Simulation summary

silicon(IV) oxide (SiO<sub>2</sub>) (P1, triclinic), neutral vacancy on the Si sublattice (site 3 of 3), 48-atom host supercell, O-rich regime by r2SCAN+rVV10 → E<sub>form</sub> 3.58 eV
Ge4 Se2 Sn3 Te5 (Cm, monoclinic), neutral Sn-on-Se antisite defect (next to 3 Ge and 3 Sn), 42-atom cell, chemical potentials of the pure elements by LDA (remark: doubtful: it includes the strain energy of another functional's geometry) → E<sub>form</sub> 1.38 eV